Simulation summary

When Ge<sub>2</sub>BiSbTe<sub>5</sub> (space group P1) (P1 order with 33% unlike pairs) is calculated with PBE, the ΔE relative to the Cm configuration is 0.480 meV per atom. When ZnCd<sub>3</sub>S<sub>3</sub>Se (space group P1) (P1 order with 42% unlike pairs) is calculated with PBEsol, the ΔE relative to the Cm configuration is -6.379 meV per atom. We ran PBEsol on SnGe<sub>2</sub>Te<sub>3</sub> (space group P1) (P1 order with 56% unlike pairs) and found that its ΔE relative to the Cm configuration is 0.601 meV per atom. We ran PBEsol on WMoN<sub>2</sub> (space group Pmma) (remark: doubtful: it includes the strain energy of another functional's geometry) and found that its ΔE relative to the Cm configuration is 6.987 meV per atom.